Computed values

DFT-HSE06 predicts that Cd on Ga's site next to Sc on Ga's site in wurtzite GaN [P63mc] (charge 0, spin 1/2, about Cs symmetry, nucleus: Ga with 4 N at 1.89 to 1.96 Å, 3.92 Å from the atom with the most spin, mean of 2 alike) has a ⁶⁹Ga quadrupole coupling constant of -8.53 MHz, a quadrupolar asymmetry parameter η_Q of 0.68, a spin-up minus spin-down electron count in the atom's Voronoi cell of -0.001 electrons, a spin-up minus spin-down s occupation in the atom's PAW sphere of -0.001 electrons, a PAW-sphere p spin population of the atom of -0.001 electrons and a d-orbital spin population in the atom's PAW sphere of 0.001 electrons.
DFT-HSE06 predicts that a carbon-on-oxygen substitution complexed with a zinc-on-gallium substitution (C_O–Zn_Ga) in β-Ga₂O₃ [C2/m] (charge 0, spin 1/2, on the Ga site with 4 O at a mean 1.84 Å and the O site with 3 Ga at a mean 1.87 Å, about C1 symmetry, nucleus: Ga with 4 O at 1.92 to 2.18 Å and 1 C at 2.00 Å, 2.0 Å from the atom with the most spin) has a ⁶⁹Ga quadrupole coupling constant of -41.8 MHz, a quadrupolar asymmetry parameter η_Q of 0.52, a spin-up minus spin-down electron count in the atom's Voronoi cell of 0.003 electrons, a spin-up minus spin-down s occupation in the atom's PAW sphere of -0.004 electrons, a PAW-sphere p spin population of the atom of -0.001 electrons and a d-orbital spin population in the atom's PAW sphere of 0.005 electrons.